Calculations on a Cl atom (bonded to 3 W of the surface) of the adsorbed product of the step HfCl4 → HfCl3* + Cl* on 0.5 ML O(3-fold hollow)/W(110)-(2×1) (surface coverage 0.88 nm⁻²) with r2SCAN ΔSCF on r2SCAN+rVV10 geometries (remark: its lab check passed, but had no case like this; the product may have lower forms) yield a Cl 2p3/2 binding energy (referenced to the Fermi level, calibrated to one measured line) of 199.18 eV.
With r2SCAN ΔSCF on r2SCAN+rVV10 geometries, we obtain for a Cl atom (in ClCrO2; bonded to Cr) of the adsorbed product of the step O-H* + CrO2Cl2 → O-CrO2Cl* + HCl on (101) surface of α-cristobalite SiO2 with a single-silanol density of 4.9 nm⁻² (surface coverage 0.61 nm⁻²) (remark: its lab check passed, but had no case like this; the product may have lower forms; less sure, as electrons probably drifted into a level that the hole pulls down) an EB(Cl 2p3/2) (adsorbate-free surface E_vac = 0, calibrated to one experimental line) of 205.83 eV.
Calculations on a Cl atom (bonded to Nb, and to Hf of the surface; Cl-Nb 2.51 Å, Cl-surface Hf 2.61 Å) of intact adsorbed NbCl5 on hydroxylated (-111) surface of monoclinic HfO2 with 2.3 terminal and 2.3 bridging OH groups per nm² (surface coverage 0.76 nm⁻²) with HSE06 ΔSCF on r2SCAN+rVV10 geometries (remark: its lab check passed, but had no case like this; a bond of the surface opens) yield an EB(Cl 2p3/2) (adsorbate-free surface E_vac = 0, calibrated to one experimental line) of 204.13 eV.